rev-vdW-DF2 gives CH₃CH(CH₃)N* → CH₃C(CH₃)N* + H*, Al/Cu-terminated θ-CuAl₂(101) (remark: not checked against measurements) a surface reaction energy ΔE, each adsorbate in its own cell of 0.49 eV.
r2SCAN+rVV10//rev-vdW-DF2 predicts that the reaction Ru(acac)2* → Ru(acac)* + acac* on Al/Ru-terminated RuAl(110) (acac: acetylacetonate) (remark: this method puts whole depositions too far uphill; the slab's lower magnetic state isn't used) has a surface reaction energy ΔE, each adsorbate in its own cell of -0.15 eV.